DFT results

* (0001)-oriented wurtzite-phase ZnO, surface-hydroxylated to 5.6 bridging OH groups/nm², surface Zn atom (bonded to 3 O, and to O of the adsorbate; 1.2 Å below the adsorbate-free surface's top heavy atom; one of 2 alike) beside intact adsorbed HCOOH, surface coverage 0.92 nm⁻²: r2SCAN+rVV10 (remark: the slab has an unscreened polarization field; at best metastable, as a reacted form is lower; a bond of the surface opens) minimum Zn–O bond length 1.98 Å, length of the longest zinc–oxygen bond 2.01 Å, Zn(surface)-O(adsorbate) bond distance 1.98 Å
* bare (110) surface of rutile SnO<sub>2</sub>, band of the symmetric Mo-O stretch of O bonded to Mo and two Sn (one mode per cell) at the reacting site after the step MoO2Cl2 → MoO2Cl* + Cl*, slab model with a cell area of 1.3 nm²: rev-vdW-DF2 (remark: not checked against measurements; the product may have lower forms) surface-normal component of the infrared intensity per cell 44 km/mol
* reaction Mo((CH3)3CN)2(N(CH3)2)* → Mo((CH3)3CN)2* + N(CH3)2* on Mo/Si-terminated tetragonal MoSi2(110): optB88-vdW//rev-vdW-DF2 (remark: the same calculation in rev-vdW-DF2 missed its lab check) activation energy from the adsorbed reactant 0.42 eV
* O-covered Ag(111) at a coverage of 6.9 O atoms/nm², starting from the clean surface, reaction O(g) → O(surface), in-plane supercell area: 0.86 nm2: rev-vdW-DF2//r2SCAN+rVV10 (remark: r2SCAN+rVV10 missed its lab check; a rebuilt layer, which a real surface needn't reach) ΔE<sub>r</sub> averaged over coverage from 0 to this value -3.58 eV